- RbKPtSe2 (Imm2): r²SCAN+rVV10 m*_DOS (electrons) 2.5 m₀, conduction-band effective DOS at room temperature 9.7e+19 cm⁻³, energy difference between the first and second conduction bands 2.15 eV, hole effective mass 1.6 m₀, density-of-states mass md* for holes 3.7 m₀, valence-band effective DOS at room temperature 1.8e+20 cm⁻³
- trigonal RbKNaAs (P-3m1): r²SCAN+rVV10 m*_DOS (electrons) 0.15 m₀, conduction-band effective DOS at room temperature 1.5e+18 cm⁻³, energy difference between the first and second conduction bands 2.05 eV, hole effective mass 2.8 m₀, density-of-states mass md* for holes 4.4 m₀, valence-band effective DOS at room temperature 2.4e+20 cm⁻³
- trigonal CsKPuF6 (P-31c): r2SCAN m*_DOS (electrons) 25 m₀, conduction-band effective DOS at room temperature 3e+21 cm⁻³, ΔE to next CB (same spin) 0.00 eV, opposite-spin CB edge relative to the overall CB minimum 0.96 eV, density-of-states mass md* for holes 24 m₀, valence-band effective DOS at room temperature 2.9e+21 cm⁻³
- Ag2PdAuBr6 (P1): r²SCAN+rVV10 m*_DOS (electrons) 7.1 m₀, conduction-band effective DOS at room temperature 4.7e+20 cm⁻³, ΔE to next CB (same spin) 0.38 eV, hole effective mass 9.0 m₀, density-of-states mass md* for holes 8.1 m₀, valence-band effective DOS at room temperature 5.7e+20 cm⁻³
- tetragonal SrCa2PN (P4/mmm): r2SCAN m*_DOS (electrons) 0.39 m₀, conduction-band effective DOS at room temperature 6.2e+18 cm⁻³, energy difference between the first and second conduction bands 0.14 eV, hole effective mass 0.36 m₀, density-of-states mass md* for holes 0.39 m₀, valence-band effective DOS at room temperature 6.2e+18 cm⁻³
- hexagonal Eu4OI6 (P63mc): r²SCAN+rVV10 m*_DOS (electrons) 2.4 m₀, conduction-band effective DOS at room temperature 9.6e+19 cm⁻³, ΔE to next CB (same spin) 0.00 eV, opposite-spin CB edge relative to the overall CB minimum 0.56 eV, density-of-states mass md* for holes 18 m₀, valence-band effective DOS at room temperature 1.9e+21 cm⁻³
- orthorhombic Cs2BO2(OH) (Pnma): r2SCAN m*_DOS (electrons) 0.50 m₀, conduction-band effective DOS at room temperature 8.9e+18 cm⁻³, energy difference between the first and second conduction bands 0.30 eV, hole effective mass 4.8 m₀, density-of-states mass md* for holes 6.3 m₀, valence-band effective DOS at room temperature 4e+20 cm⁻³
- cubic antiperovskite Na3OI: r2SCAN m*_DOS (electrons) 0.30 m₀, conduction-band effective DOS at room temperature 4.1e+18 cm⁻³, energy difference between the first and second conduction bands 1.41 eV, hole effective mass 4.2 m₀, density-of-states mass md* for holes 8.0 m₀, valence-band effective DOS at room temperature 5.7e+20 cm⁻³
- monoclinic Rb2Bi2USe6 (C2/m): r²SCAN+rVV10 m*_DOS (electrons) 13 m₀, conduction-band effective DOS at room temperature 1.1e+21 cm⁻³, ΔE to next CB (same spin) 0.00 eV, hole effective mass 18 m₀, density-of-states mass md* for holes 8.9 m₀, valence-band effective DOS at room temperature 6.6e+20 cm⁻³
- monoclinic KSrFeBr5 (C2/c): r²SCAN+U+rVV10 m*_DOS (electrons) 17 m₀, conduction-band effective DOS at room temperature 1.8e+21 cm⁻³, ΔE to next CB (same spin) 0.00 eV, hole effective mass 22 m₀, density-of-states mass md* for holes 11 m₀, valence-band effective DOS at room temperature 9.2e+20 cm⁻³
- monoclinic BaPb5S6 (C2/m): r²SCAN+rVV10 m*_DOS (electrons) 0.25 m₀, conduction-band effective DOS at room temperature 3.2e+18 cm⁻³, energy difference between the first and second conduction bands 0.67 eV, hole effective mass 0.40 m₀, density-of-states mass md* for holes 0.58 m₀, valence-band effective DOS at room temperature 1.1e+19 cm⁻³
- cubic InAl3Sb4 (P-43m): r²SCAN+rVV10 m*_DOS (electrons) 0.31 m₀, conduction-band effective DOS at room temperature 4.3e+18 cm⁻³, energy difference between the first and second conduction bands 0.24 eV, hole effective mass 0.40 m₀, density-of-states mass md* for holes 1.5 m₀, valence-band effective DOS at room temperature 4.6e+19 cm⁻³
- monoclinic CsCdAsO4 (P21/m): r2SCAN m*_DOS (electrons) 0.43 m₀, conduction-band effective DOS at room temperature 7.1e+18 cm⁻³, energy difference between the first and second conduction bands 2.57 eV, hole effective mass 11 m₀, density-of-states mass md* for holes 13 m₀, valence-band effective DOS at room temperature 1.1e+21 cm⁻³
- orthorhombic Na3CaEu2BiSb2 (Amm2): r²SCAN+rVV10 m*_DOS (electrons) 0.52 m₀, conduction-band effective DOS at room temperature 9.4e+18 cm⁻³, ΔE to next CB (same spin) 0.45 eV, hole effective mass 2.2 m₀, density-of-states mass md* for holes 2.9 m₀, valence-band effective DOS at room temperature 1.2e+20 cm⁻³
- monoclinic Fr2Zn2Se3 (C2/m): r²SCAN+rVV10 m*_DOS (electrons) 0.20 m₀, conduction-band effective DOS at room temperature 2.2e+18 cm⁻³, energy difference between the first and second conduction bands 0.97 eV, hole effective mass 1.3 m₀, density-of-states mass md* for holes 3.1 m₀, valence-band effective DOS at room temperature 1.4e+20 cm⁻³
- C11H11F3N2O3S (P-1): r²SCAN+rVV10 m*_DOS (electrons) 7.4 m₀, conduction-band effective DOS at room temperature 5.1e+20 cm⁻³, energy difference between the first and second conduction bands 0.22 eV, hole effective mass 31 m₀, density-of-states mass md* for holes 17 m₀, valence-band effective DOS at room temperature 1.8e+21 cm⁻³
- orthorhombic MgFe2O4 (Cmcm): r²SCAN+U m*_DOS (electrons) 5.9 m₀, conduction-band effective DOS at room temperature 3.6e+20 cm⁻³, ΔE to next CB (same spin) 0.00 eV, hole effective mass 3.1 m₀, density-of-states mass md* for holes 4.1 m₀, valence-band effective DOS at room temperature 2.1e+20 cm⁻³
- monoclinic Na2Mn2Se3 (C2/c): r2SCAN m*_DOS (electrons) 1.2 m₀, conduction-band effective DOS at room temperature 3.1e+19 cm⁻³, ΔE to next CB (same spin) 0.01 eV, hole effective mass 2.9 m₀, density-of-states mass md* for holes 3.7 m₀, valence-band effective DOS at room temperature 1.8e+20 cm⁻³
- orthorhombic Mn3VO6 (Cmc21): r²SCAN+U m*_DOS (electrons) 7.3 m₀, conduction-band effective DOS at room temperature 5e+20 cm⁻³, ΔE to next CB (same spin) 0.32 eV, hole effective mass 3.9 m₀, density-of-states mass md* for holes 5.4 m₀, valence-band effective DOS at room temperature 3.1e+20 cm⁻³
- Cu2Al2Se3S (C2): r2SCAN m*_DOS (electrons) 0.18 m₀, conduction-band effective DOS at room temperature 2e+18 cm⁻³, energy difference between the first and second conduction bands 0.39 eV, hole effective mass 0.92 m₀, density-of-states mass md* for holes 1.1 m₀, valence-band effective DOS at room temperature 2.8e+19 cm⁻³
- C9H20ClO3PV (P-1): r²SCAN+rVV10 m*_DOS (electrons) 10 m₀, conduction-band effective DOS at room temperature 8.2e+20 cm⁻³, ΔE to next CB (same spin) 0.03 eV, opposite-spin CB edge relative to the overall CB minimum 0.23 eV, density-of-states mass md* for holes 15 m₀, valence-band effective DOS at room temperature 1.4e+21 cm⁻³
- monoclinic BaCa2F6 (C2/m): r2SCAN m*_DOS (electrons) 0.62 m₀, conduction-band effective DOS at room temperature 1.2e+19 cm⁻³, energy difference between the first and second conduction bands 1.71 eV, hole effective mass 11 m₀, density-of-states mass md* for holes 12 m₀, valence-band effective DOS at room temperature 1e+21 cm⁻³
- monoclinic Co4InO8 (C2/m): r²SCAN+U m*_DOS (electrons) 5.8 m₀, conduction-band effective DOS at room temperature 3.5e+20 cm⁻³, ΔE to next CB (same spin) 0.24 eV, hole effective mass 3.1 m₀, density-of-states mass md* for holes 3.9 m₀, valence-band effective DOS at room temperature 1.9e+20 cm⁻³
- monoclinic Mg2ScNbN4 (P2/m): r2SCAN m*_DOS (electrons) 0.41 m₀, conduction-band effective DOS at room temperature 6.5e+18 cm⁻³, energy difference between the first and second conduction bands 1.87 eV, hole effective mass 0.63 m₀, density-of-states mass md* for holes 0.92 m₀, valence-band effective DOS at room temperature 2.2e+19 cm⁻³